Computed values

the reaction SiF2I2* → SiF2I* + I* on Si/Ti-terminated Ti5Si3(0001) by harmonic transition-state theory on rev-vdW-DF2 (remark: this method missed its lab check on barriers; the program warned about an electronic state; an adsorbate has partly split; it probably has a faster way to split) => log10 of the rate constant of the forward reaction in s⁻¹ at 200 °C 11.1, log10 of the rate constant of the forward reaction in s⁻¹ at 300 °C 11.4, log10 of the rate constant of the forward reaction in s⁻¹ at 400 °C 11.6
Ir(CH$_2$CH)(C$_2$H$_4$)(ads) → Ir(C$_2$H$_4$)(ads) + CH$_2$CH(ads) on Ir(100) by harmonic transition-state theory on optB88-vdW//rev-vdW-DF2 (remark: the same calculation in rev-vdW-DF2 missed its lab check on barriers) => log10 of the rate constant of the forward reaction in s⁻¹ at 200 °C 9.6, log10 of the rate constant of the forward reaction in s⁻¹ at 300 °C 10.1, log10 of the rate constant of the forward reaction in s⁻¹ at 400 °C 10.5, lg(k$_{rev}$/s⁻¹) at 300 °C, site-normalised, unit coverages 8.2
reaction AlH(Me-amd)* → Al(Me-amd)* + H* on Al/Cu-terminated θ-CuAl2(101), Me-amd: N,N'-dimethylacetamidinate by harmonic transition-state theory on RPBE//rev-vdW-DF2 => log10 of the rate constant of the forward reaction in s⁻¹ at 200 °C 11.1, log10 of the rate constant of the forward reaction in s⁻¹ at 300 °C 11.3, log10 of the rate constant of the forward reaction in s⁻¹ at 400 °C 11.5, lg(k$_{rev}$/s⁻¹) at 300 °C, site-normalised, unit coverages 9.7
loss of one O atom from adsorbed MoOF$_4$ to the Mo(110) surface, leaving MoF$_4$* and O*, at a zinc precoverage of 14.3 atoms per nm², 1.12 nm² cell by harmonic transition-state theory on optB88-vdW//rev-vdW-DF2 (remark: the same calculation in rev-vdW-DF2 missed its lab check on clean surfaces' barriers; DFT didn't follow the whole path; may be too fast, as any rise to the separated fragments isn't counted) => log10 of the rate constant of the forward reaction in s⁻¹ at 200 °C -5.1, log10 of the rate constant of the forward reaction in s⁻¹ at 300 °C -2.0, log10 of the rate constant of the forward reaction in s⁻¹ at 400 °C 0.1, log10 of the reactive sticking probability at 300 °C -6.2
the reaction Rh(hfac)(CO)2* → Rh(hfac)(CO)* + CO* on Rh(211) precovered with 4.5 Si per nm², 1.78 nm² cell, hfac: hexafluoroacetylacetonate by harmonic transition-state theory on rev-vdW-DF2 (remark: this method missed its lab check on clean surfaces' barriers; DFT didn't follow the whole path; may be too fast, as any rise to the separated fragments isn't counted) => log10 of the rate constant of the forward reaction in s⁻¹ at 200 °C 11.2, log10 of the rate constant of the forward reaction in s⁻¹ at 300 °C 11.6, log10 of the rate constant of the forward reaction in s⁻¹ at 400 °C 11.9, log10 of the reactive sticking probability at 300 °C 0.0
dissociation of adsorbed H$_2$ into 2 adsorbed H on Ni/Si-terminated NiSi(111) precovered with Cl at 6.9 atoms/nm², 1.16 nm² cell by harmonic transition-state theory on RPBE//rev-vdW-DF2 (remark: DFT didn't follow the whole path) => log10 of the rate constant of the forward reaction in s⁻¹ at 200 °C 2.2, log10 of the rate constant of the forward reaction in s⁻¹ at 300 °C 3.6, log10 of the rate constant of the forward reaction in s⁻¹ at 400 °C 4.6, log10 of the reactive sticking coefficient at 300 °C, neglecting site blocking by the layer -8.9
reaction Si2H6* + Cl* → SiH3SiH2* + HCl* on Si-terminated PtSi(011) (axes b < a < c) precovered with 6.3 Cl per nm², 1.58 nm² cell by harmonic transition-state theory on rev-vdW-DF2 (remark: this method missed its lab check on clean surfaces' barriers; the layer rearranges into a higher form than its reference, and a lower one may exist; the barrier may be too high, as the path starts above the reactants' lowest state; the surface itself rearranges) => 200 °C forward rate constant per site at unit coverages, log10(k/s⁻¹) -4.2, 300 °C forward rate constant per site at unit coverages, log10(k/s⁻¹) -1.4, 400 °C forward rate constant per site at unit coverages, log10(k/s⁻¹) 0.5
SiH(CH$_3$)$_2$(ads) → SiHCH$_3$(ads) + CH$_3$(ads) on Pt(111) by harmonic transition-state theory on r²SCAN+rVV10//rev-vdW-DF2 (remark: the same calculation in rev-vdW-DF2 missed its lab check on barriers; an earlier saddle may be higher; a reactant or product has no intact minimum; further bonds break past the saddle) => log10 of the rate constant of the forward reaction in s⁻¹ at 200 °C 12.4, log10 of the rate constant of the forward reaction in s⁻¹ at 300 °C 12.2, log10 of the rate constant of the forward reaction in s⁻¹ at 400 °C 12.1